We ran r²SCAN with HSE06's shift on amorphous Ge16S61Se23 (remark: a learned potential made the glass) and found that its refractive index at 1550 nm is 2.165. We ran r²SCAN on amorphous hafnium aluminum silicon oxynitride (Hf0.47Al0.43Si0.1O0.714N0.714) (remark: a learned potential made the glass) and found that its static dielectric constant is 16.1. When a-Te0.43As0.3S0.16Ge0.11 is calculated with r²SCAN (remark: a learned potential made the glass), the static dielectric constant is 19.9. When a-Te0.51Ge0.27As0.12Sb0.1 is calculated with r²SCAN with HSE06's shift (remark: a learned potential made the glass), the refractive index at 1550 nm is 4.441.